According to DFT-r2SCAN, PdNiIn4 (space group P4/mmm) (on the lattice of PdAuIn4) has an electronic DOS in a window of about ±0.2 eV centered on the Fermi energy of 0.467 states/eV per atom.
According to WC, CuO (cupric oxide) (space group R3m) has an electronic DOS in a window of about ±0.2 eV centered on the Fermi energy of 1.156 states/eV per atom.
According to DFT-PBEsol, Ni₈N (space group Fm-3m) (+1% strain applied along the [001] axis) has an electronic DOS in a window of about ±0.2 eV centered on the Fermi energy of 1.398 states/eV per atom, a spin polarization P close to the Fermi level of -41.34 %, a largest atomic spin magnetic moment of 0.607 μ_B, an E_MAE (easy axis > 0) of -0.004 meV/atom, a uniaxial magnetocrystalline anisotropy constant Ku (positive for easy axis) of -0.056 MJ/m³ and an orbital magnetic moment of the most magnetic element of 0.021 μ_B.
At the DFT-PBEsol level, FeIn₄ (space group Im-3m) shows an electronic DOS in a window of about ±0.2 eV centered on the Fermi energy of 0.900 states/eV per atom.